Computed values

hybrid DFT (HSE06) gives In substituting for Cd in Cd2GeAs4 [Pnma] (1 in 8) (remark: doubtful) a substitution energy of 0.70 eV.
DFT-PBEsol predicts that Ni substituting for Fe (site 1 of 2) in Fe3O4 [Amm2] (1 in 18) (remark: doubtful: it relaxed to a cell whose proportions differ from the given one's by over 8%) has a substitution energy of 0.93 eV.
MACE-MPA-0 (machine-learned potential) gives In substituting for Cd (site 3 of 3) in Rb2Cd5As4 [Cmcm] (1 in 20) a substitution energy of 0.08 eV.
hybrid DFT (HSE06) predicts that a tin-on-bismuth substitution (site 1 of 2) in rhombohedral barium bismuthate (1 in 6) (remark: doubtful: it includes the strain energy of another functional's geometry) has a substitution energy of -1.73 eV.
hybrid DFT (HSE06) predicts that a gallium-on-tin substitution in Ca2SnO4 (calcium orthostannate) [Imma] (1 in 4) (remark: doubtful: it includes the strain energy of another functional's geometry) has a substitution energy of 2.79 eV.
DFT (r2SCAN) gives a germanium-on-silicon substitution in Ba3Ga3Si2NbO14 [P321] (1 in 4) a substitution energy of 3.76 eV.
rVV10 predicts that a tellurium-on-sulfur substitution (next to 3 Ga) in ordered Ga0.875Al0.125Se0.75S0.25 [P3m1] (1 in 6) has a substitution energy of 0.82 eV.
DFT (r2SCAN) predicts that a bromine-on-selenium substitution in Sc5CSe4 [I4/m] (1 in 12) has a substitution energy of 1.40 eV.
rev-vdW-DF2 gives a cadmium-on-magnesium substitution (8-fold site) in Mg5Au3 [P6_3/mcm] (1 in 20) (remark: doubtful: it includes the strain energy of another functional's geometry) a substitution energy of 0.47 eV.
rVV10 gives N substituting for O (4-fold site) in BaTiAs2O8 [P-3] (1 in 24) (remark: doubtful: it includes the strain energy of another functional's geometry) a substitution energy of 5.04 eV.
PET-OMat-S (machine-learned potential) predicts that I substituting for Br (site 2 of 3) in K2TeBr6 [P21/c] (1 in 24) has a substitution energy of 0.46 eV.
DFT (r2SCAN) predicts that a rhenium-on-strontium substitution (9-fold site) in n = 2 Ruddlesden–Popper Sr3Ti2O7 (1 in 12) has a substitution energy of 8.39 eV.
WC predicts that a niobium-on-molybdenum substitution in MoNi5 [F-43m] (1 in 4) (remark: doubtful: it includes the strain energy of another functional's geometry) has a substitution energy of -1.41 eV.
hybrid DFT (HSE06) gives an antimony-on-tin substitution in Cu7Sn [Fm-3m] (1 in 4) (remark: doubtful: it includes the strain energy of another functional's geometry) a substitution energy of 0.11 eV.
MS-PBEl predicts that Mo substituting for Nb (site 1 of 5) in Nb14VPt [P4/mmm] (1 in 28) (remark: doubtful: it includes the strain energy of another functional's geometry) has a substitution energy of -0.23 eV.
r2SCAN+rVV10+SOC predicts that substitutional magnesium in Si (silicon) [Ia-3] (1 in 64) (remark: doubtful: it includes the strain energy of another functional's geometry) has a substitution energy of 1.25 eV.